First-principles data

Crystal & Symmetry & Theory & Energy of mixing from In8P6AsSb and Ga8P6AsSb in the Cm structure [meV/atom] \\
\hline
In$_{2}$Ga$_{6}$P$_{6}$AsSb & Cm, #8 & DFT-PBE & 20.52 \\